{"formula": "a-InGaZnO4", "case": "reaction In-O + H2O → In-OH + H-O of one molecule with one In-O bond, at one 2.19 Å bond picked as typical, with the attacked In bonded to 6 O, and the leaving O to 4 In at angles of 108°, 112° and 139° to the bond, at the transition state", "xc": "r2SCAN+rVV10", "remark": "a learned potential made the glass; the attacked bond doesn't fully break", "partial-Hessian imaginary frequency (remaining host atoms fixed) [cm-1]": 260, "internuclear distance r between the attacked indium and the leaving oxygen [Å]": 2.62, "In–O distance (attacked atom to the molecule's O) [Å]": 2.22, "distance d(O–H) between the molecule's O and the H being transferred [Å]": 1.18, "interatomic distance between the departing O and the migrating H [Å]": 1.18}
{"formula": "organosilicate glass (SiCOH) with CH3/Si = 1/3 (Si30C10O55H30 model)", "case": "reaction Si-O + NH3 → Si-NH2 + H-O of one molecule with one Si-O bond, at the saddle point for breaking one 1.63 Å bond between the attacked Si (bonded to 4 O) and the leaving O (bonded to 2 Si, bond angle 126°), selected for its low transition state", "xc": "r2SCAN+rVV10", "remark": "the glass is a bond-switching model", "partial-Hessian imaginary frequency (remaining host atoms fixed) [cm-1]": 135, "internuclear distance r between the attacked silicon and the leaving oxygen [Å]": 2.43, "Si–N distance (attacked atom to the molecule's N) [Å]": 1.82, "distance d(N–H) between the molecule's N and the H being transferred [Å]": 1.11, "interatomic distance between the departing O and the migrating H [Å]": 1.44}
{"formula": "methyl-terminated OSG (SiCOH) with Me/Si ≈ 0.67 (Si27C18O45H54 cell)", "case": "reaction Si-CH3 + HF → Si-F + CH4 of one molecule with one Si-CH3 bond, at one 1.84 Å bond picked for a low product, with the attacked Si bonded to 3 O and 1 C, and the leaving C to 3 H and 1 Si at angles of 107°, 112° and 113° to the bond, at the transition state", "xc": "r2SCAN+rVV10", "remark": "the glass is a bond-switching model", "partial-Hessian imaginary frequency (remaining host atoms fixed) [cm-1]": 567, "internuclear distance r between the attacked silicon and the leaving carbon [Å]": 2.08, "Si–F distance (attacked atom to the molecule's F) [Å]": 2.01, "distance d(F–H) between the molecule's F and the H being transferred [Å]": 1.29, "interatomic distance between the departing C and the migrating H [Å]": 1.26}
{"formula": "Si28B6P4O75 glass (a borophosphosilicate with Si, B and P in the atomic proportions 14:3:2)", "case": "reaction B-O + H2O → B-OH + H-O of one molecule with one B-O bond, at one 1.37 Å bond picked for a low transition state, with the attacked B bonded to 3 O, and the leaving O to 1 B and 1 Si at an angle of 123° to the bond, at the transition state", "xc": "r2SCAN+rVV10", "remark": "the glass is a bond-switching model", "partial-Hessian imaginary frequency (remaining host atoms fixed) [cm-1]": 1115, "internuclear distance r between the attacked boron and the leaving oxygen [Å]": 1.69, "B–O distance (attacked atom to the molecule's O) [Å]": 1.45, "distance d(O–H) between the molecule's O and the H being transferred [Å]": 1.27, "interatomic distance between the departing O and the migrating H [Å]": 1.17}
{"formula": "Si32P4O74 supercell representing PSG with Si/P = 8", "case": "reaction Si-O + HF → Si-F + H-O of one molecule with one Si-O bond, at one typical 1.6 Å bond of the attacked SiO4 unit, leaving O shared by 2 Si with a bond angle of 156°, transition-state values", "xc": "r2SCAN+rVV10", "remark": "the glass is a bond-switching model", "partial-Hessian imaginary frequency (remaining host atoms fixed) [cm-1]": 147, "internuclear distance r between the attacked silicon and the leaving oxygen [Å]": 1.78, "Si–F distance (attacked atom to the molecule's F) [Å]": 1.89, "distance d(F–H) between the molecule's F and the H being transferred [Å]": 1.40, "interatomic distance between the departing O and the migrating H [Å]": 1.06}
{"formula": "amorphous SiBCN with 8% H (modelled as Si28B24N54C8H10)", "case": "reaction Si-C + H2 → Si-H + H-C of one molecule with one Si-C bond, at one 1.82 Å bond picked for a low transition state, with the attacked Si bonded to 3 N and 1 C, and the leaving C to 1 B and 2 Si at angles of 106° and 133° to the bond, at the transition state", "xc": "r2SCAN+rVV10", "remark": "the glass is a bond-switching model; other bonds change too; the attacked bond doesn't fully break", "partial-Hessian imaginary frequency (remaining host atoms fixed) [cm-1]": 1322, "internuclear distance r between the attacked silicon and the leaving carbon [Å]": 1.89, "Si–H distance (attacked atom to the molecule's attacking atom) [Å]": 1.92, "distance between the attacking H of the molecule and the transferred H [Å]": 1.16, "interatomic distance between the departing C and the migrating H [Å]": 1.34}
{"formula": "amorphous Si40O40N18C10H14 cell representing SiOCN with 11 at.% H", "case": "reaction Si-N + H2 → Si-H + H-N of one molecule with one Si-N bond, at one 1.74 Å bond picked for a low transition state, with the attacked Si bonded to 1 O, 1 N and 2 C, and the leaving N to 1 H and 2 Si at angles of 113° and 121° to the bond, at the transition state", "xc": "r2SCAN+rVV10", "remark": "the glass is a bond-switching model; the highest of 2 saddles", "partial-Hessian imaginary frequency (remaining host atoms fixed) [cm-1]": 1261, "internuclear distance r between the attacked silicon and the leaving nitrogen [Å]": 1.88, "Si–H distance (attacked atom to the molecule's attacking atom) [Å]": 1.78, "distance between the attacking H of the molecule and the transferred H [Å]": 1.13, "interatomic distance between the departing N and the migrating H [Å]": 1.23}
{"formula": "carbon-doped oxide (SiCOH) with one CH3 per Si (amorphous Si22C22O33H66 model)", "case": "reaction Si-CH3 + H2 → Si-H + CH4 of one molecule with one Si-CH3 bond, TS geometry, one site chosen for a low TS energy (before reaction: bond length 1.86 Å, Si under attack bound to 2 O and 2 C, departing C bound to 3 H and 1 Si at 110°, 111° and 112° from the bond)", "xc": "r2SCAN+rVV10", "remark": "the glass is a bond-switching model; other bonds change too", "partial-Hessian imaginary frequency (remaining host atoms fixed) [cm-1]": 1163, "internuclear distance r between the attacked silicon and the leaving carbon [Å]": 2.21, "Si–H distance (attacked atom to the molecule's attacking atom) [Å]": 1.69, "distance between the attacking H of the molecule and the transferred H [Å]": 1.15, "interatomic distance between the departing C and the migrating H [Å]": 1.34}
{"formula": "a-GeS2", "case": "reaction Ge-S + HF → Ge-F + H-S of one molecule with one Ge-S bond, at the saddle point for breaking one 2.35 Å bond between the attacked Ge (bonded to 2 S) and the leaving S (bonded to 2 Ge, bond angle 83°), selected for its low transition state", "xc": "r2SCAN+rVV10", "remark": "a learned potential made the glass; the attacked bond doesn't fully break", "partial-Hessian imaginary frequency (remaining host atoms fixed) [cm-1]": 408, "internuclear distance r between the attacked germanium and the leaving sulfur [Å]": 2.56, "Ge–F distance (attacked atom to the molecule's F) [Å]": 2.12, "distance d(F–H) between the molecule's F and the H being transferred [Å]": 1.16, "interatomic distance between the departing S and the migrating H [Å]": 1.63}
{"formula": "a-CaMgSi2O6", "case": "reaction Ca-O + H2O → Ca-OH + H-O of one molecule with one Ca-O bond, at one 2.27 Å bond picked as typical, with the attacked Ca bonded to 6 O, and the leaving O to 1 Si and 2 Ca at angles of 117° and 135° to the bond, at the transition state", "xc": "r2SCAN+rVV10", "remark": "a learned potential made the glass; other bonds change too; the attacked bond doesn't fully break", "partial-Hessian imaginary frequency (remaining host atoms fixed) [cm-1]": 686, "internuclear distance r between the attacked calcium and the leaving oxygen [Å]": 3.15, "Ca–O distance (attacked atom to the molecule's O) [Å]": 2.35, "distance d(O–H) between the molecule's O and the H being transferred [Å]": 2.15, "interatomic distance between the departing O and the migrating H [Å]": 0.96}
{"formula": "hydrogenated amorphous silicon carbide (SiC:H) with 42% H (modelled as Si40C44H60)", "case": "reaction Si-C + HF → Si-F + H-C of one molecule with one Si-C bond, at one 1.95 Å bond picked as typical, with the attacked Si bonded to 1 H and 3 C, and the leaving C to 4 Si at angles of 108°, 109° and 110° to the bond, at the transition state", "xc": "r2SCAN+rVV10", "remark": "the glass is a bond-switching model; the highest of 2 saddles; a higher saddle may lie on the way", "partial-Hessian imaginary frequency (remaining host atoms fixed) [cm-1]": 326, "internuclear distance r between the attacked silicon and the leaving carbon [Å]": 1.96, "Si–F distance (attacked atom to the molecule's F) [Å]": 2.70, "distance d(F–H) between the molecule's F and the H being transferred [Å]": 1.21, "interatomic distance between the departing C and the migrating H [Å]": 1.24}
{"formula": "a-Zn2SiO4", "case": "reaction Zn-O + H2O → Zn-OH + H-O of one molecule with one Zn-O bond, at one 1.96 Å bond picked as typical, with the attacked Zn bonded to 4 O, and the leaving O to 1 Si and 2 Zn at angles of 113° and 121° to the bond, at the transition state", "xc": "r2SCAN+rVV10", "remark": "a learned potential made the glass; other bonds change too", "partial-Hessian imaginary frequency (remaining host atoms fixed) [cm-1]": 330, "internuclear distance r between the attacked zinc and the leaving oxygen [Å]": 2.00, "Zn–O distance (attacked atom to the molecule's O) [Å]": 2.06, "distance d(O–H) between the molecule's O and the H being transferred [Å]": 1.12, "interatomic distance between the departing O and the migrating H [Å]": 1.29}